Simulation summary

## CrMoO₆ (space group P4mm, #99)
MACE-MPA-0 (machine-learned potential) results
remark: without LO-TO splitting
maximum zone-center phonon frequency (no LO-TO splitting): 1012 cm^-1

## IrCo₂Ni (space group P4/mmm, #123)
r2SCAN results
remark: doubtful; without LO-TO splitting
maximum zone-center phonon frequency (no LO-TO splitting): 251 cm^-1